Within r2SCAN+D3(BJ), SrCa2F6 in I4/mmm (-1% (001) biaxial strain) is found to have a lowest optical-branch frequency at the BZ center (negative for an imaginary mode) of 109.3 cm-1, a ⟨ε∞⟩ of 2.200, a polarization-averaged long-wavelength refractive index of 1.483 and a birefringence n∥ − n⊥ relative to the optic axis of 0.007.